According to DD-RSH-CAM, a fluorine dopant on an oxygen site (FO) in ZrO2 [No. 137] has a shortest F–Zr separation, defect charge +1 of 2.17 Å, a magnitude of the F displacement from its lattice site for defect charge +1 of 0.12 Å, a shortest F–Zr separation, defect charge -1 of 2.12 Å and a magnitude of the F displacement from its lattice site for defect charge -1 of 0.43 Å.